reaction SiH2Cl2* → SiH2Cl* + Cl* on Si-terminated IrSi(011) (axes b < a < c) precovered with 4.4 PF3 per nm², supercell area of 1.57 nm² by r2SCAN+rVV10//rev-vdW-DF2 (remark: the same calculation in rev-vdW-DF2 missed its lab check on clean surfaces' barriers; the clean surface's value is doubtful; it binds differently on the clean surface) -> transition-state energy relative to that on the clean surface, both referenced to the gas phase 0.79 eV
HCHO* → HCO* + H* on Ir(111) precovered with 2.9 PF₃/nm², supercell area of 1.03 nm² by r2SCAN+rVV10//rev-vdW-DF2 (remark: the same calculation in rev-vdW-DF2 missed its lab check on clean surfaces' barriers; the saddle is mainly another motion than the bond's breaking; the clean surface's value is doubtful) -> transition-state energy relative to that on the clean surface, both referenced to the gas phase -0.03 eV
reaction ScCp2Cl* → ScCpCl* + (Cp)* on Al/Sc-terminated Al3Sc(111) precovered with 6.9 CH3 per nm², supercell area of 2.03 nm² by RPBE//rev-vdW-DF2 (remark: the barrier may be far too high, as the path may not begin at the reactant's lowest pose; DFT didn't follow the whole path; it binds differently on the clean surface; the clean surface's value is doubtful) -> transition-state energy relative to that on the clean surface, both referenced to the gas phase 2.82 eV
reaction MoO2(acac)2* → MoO(acac)2* + O* on Mo(110) precovered with 9.1 CO per nm², 1.75 nm² cell, acac: acetylacetonate by r2SCAN+rVV10//rev-vdW-DF2 (remark: the same calculation in rev-vdW-DF2 missed its lab check on clean surfaces' barriers; the barrier may be too high, as the path starts above the reactants' lowest state; it binds differently on the clean surface) -> transition-state energy relative to that on the clean surface, both referenced to the gas phase 2.75 eV
the reaction SiH(CH3)3* → Si(CH3)3* + H* on Ru(0001) precovered with 3.1 Me-amd per nm², 1.59 nm² cell, Me-amd: N,N'-dimethylacetamidinate by optB88-vdW//rev-vdW-DF2 (remark: the same calculation in rev-vdW-DF2 missed its lab check on clean surfaces' barriers; the barrier may be too high, as the path starts above the reactants' lowest state; the clean surface's cell may differ in width; the clean surface's value is doubtful) -> transition-state energy relative to that on the clean surface, both referenced to the gas phase 1.05 eV
reaction SiH3CH3* → CH3* + SiH3* on Ni-terminated δ-Ni2Si(100) (axes b < a < c) precovered with 5.7 Cl per nm², supercell area of 1.05 nm² by optB88-vdW//rev-vdW-DF2 (remark: the same calculation in rev-vdW-DF2 missed its lab check on clean surfaces' barriers; the layer rearranges into a higher form than its reference, and a lower one may exist; the barrier may be too low, as DFT didn't follow the whole path; the clean surface's value is doubtful) -> transition-state energy relative to that on the clean surface, both referenced to the gas phase 0.57 eV
the reaction Si2H6* + Br* → SiH3SiH2* + HBr* on Si-terminated tetragonal MoSi2(112) precovered with 6.5 Br per nm², 1.24 nm² cell by RPBE//rev-vdW-DF2 (remark: the layer has a lower arrangement that the search missed; the barrier may be too high, as the path starts above the reactants' lowest state; the surface itself rearranges; the layer rearranges into a higher form than its reference, and a lower one may exist) -> transition-state energy relative to that on the clean surface, both referenced to the gas phase 2.48 eV
dissociation of adsorbed SiH₃CH₃ into SiH₂CH₃* and H* on the Ru/Si-terminated (110) surface of CsCl-type RuSi at an extra Si precoverage of 14.4 nm⁻², supercell area of 0.97 nm² by RPBE//rev-vdW-DF2 (remark: it binds differently on the clean surface) -> transition-state energy relative to that on the clean surface, both referenced to the gas phase 1.60 eV
the reaction AlH(CH3)2* → Al(CH3)2* + H* on Al-terminated θ-CuAl2(001) precovered with 2.2 Me-amd per nm², 1.83 nm² cell, Me-amd: N,N'-dimethylacetamidinate by rev-vdW-DF2 (remark: this method missed its lab check on clean surfaces' barriers; the layer has a lower arrangement that the search missed; the clean surface's cell may differ in width) -> transition-state energy relative to that on the clean surface, both referenced to the gas phase -0.37 eV
SiH₂Cl₂* → SiH₂Cl* + Cl* step on NiSi₂(111) with Si termination and 8.7 Cl per nm² preadsorbed, supercell area of 1.15 nm² by RPBE//rev-vdW-DF2 (remark: the barrier may be too high, as the path starts above the reactants' lowest state; the surface itself rearranges; the layer rearranges into a higher form than its reference, and a lower one may exist; it binds differently on the clean surface) -> transition-state energy relative to that on the clean surface, both referenced to the gas phase 3.65 eV
dissociation of adsorbed WOF₄ into WF₄* and O* on Si-terminated WSi₂(112) (tetragonal phase) bearing 3.2 N(CH₃)₂ per nm², supercell area of 1.24 nm² by optB88-vdW//rev-vdW-DF2 (remark: the same calculation in rev-vdW-DF2 missed its lab check on clean surfaces' barriers; the barrier may be too high, as the path starts above the reactants' lowest state; the surface itself rearranges; a lower path, on which other bonds change too, may exist; only an estimate, as no saddle converged; the clean surface's value is doubtful; further bonds break past the saddle) -> transition-state energy relative to that on the clean surface, both referenced to the gas phase -0.75 eV
the reaction SiH3Cl* → SiH2Cl* + H* on Co/Si-terminated CoSi(100) precovered with 1.9 (EtCp) per nm², 1.56 nm² cell by RPBE//rev-vdW-DF2 (remark: the clean surface's value is doubtful; the clean surface's cell may differ in width) -> transition-state energy relative to that on the clean surface, both referenced to the gas phase 0.14 eV
the reaction SiH3N(CH3)2* → N(CH3)2* + SiH3* on Si-terminated C54-TiSi2(111) precovered with 13.2 F per nm², 1.36 nm² cell by RPBE//rev-vdW-DF2 (remark: the layer has a lower arrangement that the search missed; the barrier may be too high, as the path starts above the reactants' lowest state; the surface itself rearranges; counts from the reactant's rearranged layer; the top may be too high, as its layer is in a higher form than the reactant's; the search may have missed a lower arrangement of the layer; may include a further rebuilding of the surface; the layer is metastable; the clean surface's value is doubtful; it binds differently on the clean surface) -> transition-state energy relative to that on the clean surface, both referenced to the gas phase 1.40 eV
reaction TaF₅* → TaF₄* + F* on Al-terminated Al₃Ta(110) precovered with 7.2 CH₃ per nm², supercell area of 1.4 nm² by RPBE//rev-vdW-DF2 (remark: the layer has a lower arrangement that the search missed; the saddle has no imaginary mode on a rigid slab; the layer rearranges into a lower form than its reference) -> transition-state energy relative to that on the clean surface, both referenced to the gas phase 2.75 eV
CH₃CH₂I* dissociating to CH₂CH₂I* + H* on Rh(111) at 2.5 Me-amd/nm², 1.57 nm² cell, Me-amd: N,N'-dimethylacetamidinate by RPBE//rev-vdW-DF2 (remark: a reactant or product has no intact minimum; the clean surface's cell may differ in width) -> transition-state energy relative to that on the clean surface, both referenced to the gas phase 1.57 eV
SiH₃Cl(ads) → SiH₃(ads) + Cl(ads) on Mo₃Si(110) (Si termination, Si precoverage 8.9 nm⁻²), supercell area of 1.35 nm² by r2SCAN+rVV10//rev-vdW-DF2 (remark: the same calculation in rev-vdW-DF2 missed its lab check on clean surfaces' barriers; it binds differently on the clean surface) -> transition-state energy relative to that on the clean surface, both referenced to the gas phase 1.52 eV